{"formula": "Hf(HN(CH3)2)(N(CH3)2)CpN adsorbed on Hf/N-terminated HfN(100)", "xc": "rev-vdW-DF2", "remark": "some starts fell apart, so it may be short-lived", "shortest bond from adsorbate Hf to surface N [Å]": 2.23, "shortest bond from adsorbate Hf to surface Hf [Å]": 3.02, "shortest bond from adsorbate N to surface Hf [Å]": 1.98, "shortest bond from adsorbate C to surface Hf [Å]": 2.36, "longest Hf-N bond length within the adsorbate [Å]": 2.44, "longest C-N bond length within the adsorbate [Å]": 1.48}